DFT results

According to r2SCAN+rVV10 on rescaled r2SCAN geometries, He_i migration in dinickel silicide (Ni2Si) (No. 62) (remark: not checked against measurements; an unconverged hop may be higher) has an Em along [010] (no ZPE) of 0.38 eV and an Em along [010] (incl. r2SCAN ZPE) of 0.33 eV.